Simulation summary

orthorhombic Au3 Cu3 Hf3 Ti2 Zr1 (Cmm2, No. 35), +2.4% uniaxial strain along [001] / rev-vdW-DF2 / density of states N(E) averaged over approximately EF ± 0.4 eV 0.556 states/eV per atom
cubic Pd3 Pt1 Si8 (Pm-3m, No. 221) / DFT (PBEsol) / density of states N(E) averaged over approximately EF ± 0.4 eV 0.316 states/eV per atom
Ca2YN2 (C2/m) / r²SCAN+SOC / density of states N(E) averaged over approximately EF ± 0.4 eV 0.148 states/eV per atom
monoclinic Al1 Hf1 N2 Y1 (C2/m, No. 12) / optB86b-vdW / density of states N(E) averaged over approximately EF ± 0.4 eV 0.416 states/eV per atom
L12 PtFe3 (Pm-3m, No. 221) / mBEEF / density of states N(E) averaged over approximately EF ± 0.4 eV 0.901 states/eV per atom / spin polarization near the Fermi level -71.94 % / maximum spin magnetic moment on a single atom 3.021 μ_B; vs expt.: ordered moment 2.7 μB (Cu3Au type, for Fe, 4.2 K, atomically ordered)
ZrTi3N2 (Imma), at 8 GPa / hybrid DFT (HSE06) / density of states N(E) averaged over approximately EF ± 0.4 eV 0.343 states/eV per atom
monoclinic N2 Y3 (C2/m, No. 12) / DFT (PBEsol) / density of states N(E) averaged over approximately EF ± 0.4 eV 0.433 states/eV per atom / highest phonon frequency at q = 0 for the cell used in the calculation 467.6 1/cm
CrMo2Fe6Si3 (Immm) / optPBE-vdW / density of states N(E) averaged over approximately EF ± 0.4 eV 0.896 states/eV per atom / spin polarization near the Fermi level 70.17 % / maximum spin magnetic moment on a single atom 1.594 μ_B
trigonal Ge1 Si1 V1 (P3212, No. 153) / AM05 / density of states N(E) averaged over approximately EF ± 0.4 eV 0.495 states/eV per atom / enthalpy of mixing ΔH_mix from the P6222 end members VGe2 and VSi2 35.52 meV atom⁻¹
triclinic Al1 Ga1 Ge2 Nb5 Ta3 (P1, No. 1) / DFT (PBEsol) / density of states N(E) averaged over approximately EF ± 0.4 eV 0.670 states/eV per atom / G_VRH 109.7 GPa / Hill Young's modulus EH 276.9 GPa / highest phonon frequency at q = 0 for the cell used in the calculation 408.6 1/cm / enthalpy of mixing ΔH_mix from the P422 end members Ta8AlGaGe2 and Nb8AlGaGe2 -1.26 meV atom⁻¹ / ν (Hill average) 0.262
monoclinic Ag1 Cu1 Sn1 Y2 (Pm, No. 6) / DFT (r2SCAN) / density of states N(E) averaged over approximately EF ± 0.4 eV 0.625 states/eV per atom / highest phonon frequency at q = 0 for the cell used in the calculation 190.0 1/cm
orthorhombic Ba1 Cu1 O2 (Cmmm, No. 65) / DFT (PBEsol) / density of states N(E) averaged over approximately EF ± 0.4 eV 0.313 states/eV per atom
monoclinic Ge2 S1 Sn1 Te3 (Cm, No. 8) / hybrid DFT (HSE06) / density of states N(E) averaged over approximately EF ± 0.4 eV 0.235 states/eV per atom / enthalpy of mixing ΔH_mix from the C2/m end members Ge2SnTe4 and Ge2SnS4 13.32 meV atom⁻¹
Zr2Ta2AgAu (P4mm) / rVV10 / density of states N(E) averaged over approximately EF ± 0.4 eV 0.852 states/eV per atom
monoclinic Al4 Nb3 Ti1 (Pm, No. 6) / r²SCAN-L / density of states N(E) averaged over approximately EF ± 0.4 eV 0.620 states/eV per atom / enthalpy of mixing ΔH_mix from the Pnma end members TiAl and NbAl -1.986 meV atom⁻¹
Nb3V2Zn (Cmmm) / SCAN / density of states N(E) averaged over approximately EF ± 0.4 eV 1.156 states/eV per atom
Zr3AlC2 MAX phase (P63/mmc, No. 194) / HISS / density of states N(E) averaged over approximately EF ± 0.4 eV 0.203 states/eV per atom
Ti2MoNi (Cmmm) / DFT (r2SCAN) / density of states N(E) averaged over approximately EF ± 0.4 eV 0.875 states/eV per atom
monoclinic Au1 Mo1 Se4 (P2/m, No. 10) / DFT (PBEsol) / density of states N(E) averaged over approximately EF ± 0.4 eV 0.481 states/eV per atom / G_VRH 24.84 GPa / Hill Young's modulus EH 60.79 GPa / highest phonon frequency at q = 0 for the cell used in the calculation 269.4 1/cm / ν (Hill average) 0.223 / polycrystalline P-wave velocity 3.026 km s⁻¹
monoclinic Se8 Sn3 Zr1 (P2/m, No. 10), on the lattice of VSn3Se8 / rVV10 / density of states N(E) averaged over approximately EF ± 0.4 eV 0.320 states/eV per atom
monoclinic Ga1 In1 V10 (C2/m, No. 12), +1% biaxial strain in the (100) plane / hybrid DFT (HSE06) / density of states N(E) averaged over approximately EF ± 0.4 eV 0.562 states/eV per atom / strain energy Es 2.967 meV atom⁻¹ / avg. in-plane stress (+ = tension) 3.334 GPa
tetragonal Cr1 Ru2 V1 (P4/mmm, No. 123) / DFT (r2SCAN) / density of states N(E) averaged over approximately EF ± 0.4 eV 0.947 states/eV per atom / spin polarization near the Fermi level 67.62 % / highest phonon frequency at q = 0 for the cell used in the calculation 274.7 1/cm / maximum spin magnetic moment on a single atom 2.755 μ_B
Zr2Pt2Se7Te (P3m1), +1.5% uniaxial strain along [1-100] / optB86b-vdW / density of states N(E) averaged over approximately EF ± 0.4 eV 0.280 states/eV per atom
hexagonal Ge1 N2 Ti3 (P63/mmc, No. 194) / DFT (PBEsol) / density of states N(E) averaged over approximately EF ± 0.4 eV 0.445 states/eV per atom / G_VRH 127.5 GPa / Hill Young's modulus EH 318.5 GPa / elastic tensor component C11 357.4 GPa / elastic tensor component C12 116.3 GPa / elastic tensor component C13 148.2 GPa